Simulation summary

According to PBEsol+D3(BJ), Cu2HgSe2SnTe2 [Fmm2, #42] (remark: doubtful: it includes the strain energy of another functional's geometry) has a formation energy from the elements of -0.08 eV atom⁻¹.
At the HSE06 level, Hg4MgSSe4 [R3m, #160] shows a formation energy from the elements of -0.52 eV atom⁻¹.
At the optB88-vdW level, ordered Sr0.5Ca0.5N2 [C2, #5] (remark: doubtful: it includes the strain energy of another functional's geometry) shows a formation energy from the elements of -0.74 eV atom⁻¹.
According to HSE06, RhScTi [P4/nmm, #129] has a formation energy from the elements of -0.75 eV atom⁻¹.
At the RPA@r²SCAN level, F6LiNaZr [P312, #149] shows a formation energy from the elements of -3.55 eV atom⁻¹.
According to HSE06, CuAu-type CuGaS2 has a formation energy from the elements of -0.73 eV atom⁻¹.
At the PBEsol level, Cu6MoNb [P4/mmm, #123] shows a formation energy from the elements of 0.20 eV atom⁻¹.
According to HSE06, As5B2GaIn2 [Cm, #8] has a formation energy from the elements of -0.04 eV atom⁻¹.
At the LDA level, Ga2MgS3Se [P1, #1] shows a formation energy from the elements of -0.98 eV atom⁻¹.
According to LDA, AlGeSe [R-3m, #166] has a formation energy from the elements of -0.47 eV atom⁻¹.
According to PET-OMat-S (machine-learned potential), Cu2MgS3SiTe [Cm, #8] has a formation energy from the elements of -0.57 eV atom⁻¹.
According to TM, Ag3PS4 [I-42m, #121] has a formation energy from the elements of -0.12 eV atom⁻¹.
According to HSE06, MgS6Se2Zn7 [P3m1, #156] (remark: doubtful: it includes the strain energy of another functional's geometry) has a formation energy from the elements of -1.01 eV atom⁻¹.
According to r2SCAN, BaFe2O6 [P-31m, #162] (remark: not the ground state; doubtful) has a formation energy from the elements of -1.74 eV atom⁻¹.
At the optB88-vdW level, Al2As3Ga2P [Pmm2, #25] shows a formation energy from the elements of -0.51 eV atom⁻¹.
According to MS-B86bl, Au3Cd [Pm-3m] has a formation energy from the elements of -0.13 eV atom⁻¹.
At the MACE-MPA-0 (machine-learned potential) level, CuGa2LaZn [I-4m2, #119] shows a formation energy from the elements of -0.50 eV atom⁻¹.
According to LDA, Pt2Ge [I4/mmm] has a formation energy from the elements of -0.40 eV atom⁻¹.
At the MACE-MPA-0 (machine-learned potential) level, Ag2SnSb [R3m] shows a formation energy from the elements of 0.07 eV atom⁻¹.
At the PBEsol level, In2NbTi [P4/mmm, #123] shows a formation energy from the elements of -0.12 eV atom⁻¹.
According to PBEsol, Cu3Ga2Y [Cmmm, #65] has a formation energy from the elements of -0.42 eV atom⁻¹.
According to r2SCAN, O6Ta2Zn [Imm2, #44] has a formation energy from the elements of -2.74 eV atom⁻¹.
At the r2SCAN level, Mg4PdRh [P4/mmm, #123] shows a formation energy from the elements of -0.47 eV atom⁻¹.
At the HSE06 level, PSc2 [P4/nmm, #129] shows a formation energy from the elements of -1.15 eV atom⁻¹.
According to r2SCAN, Al2Ga2NSb3 [Cm, #8] has a formation energy from the elements of -0.11 eV atom⁻¹.
At the r2SCAN level, ordered Sn0.4Si0.4Ge0.2 [R3m, #160] shows a formation energy from the elements of 0.12 eV atom⁻¹.
According to LAK, AuInNi2 [I-4m2, #119] (remark: doubtful: it includes the strain energy of another functional's geometry) has a formation energy from the elements of 0.07 eV atom⁻¹.
At the HSE06 level, AlAsPTl [Cm, #8] shows a formation energy from the elements of -0.26 eV atom⁻¹.
At the AM05 level, ordered GaP0.6As0.4 [C2, #5] shows a formation energy from the elements of -0.38 eV atom⁻¹.
According to SevenNet-l3i5 (machine-learned potential), B2O4SSeY2 [Cm, #8] has a formation energy from the elements of -2.51 eV atom⁻¹.
At the MACE-MPA-0 (machine-learned potential) level, CaPPt [I41md, #109] shows a formation energy from the elements of -1.16 eV atom⁻¹.
According to PET-OMat-S (machine-learned potential), AsGeTa [I4mm, #107] has a formation energy from the elements of -0.23 eV atom⁻¹.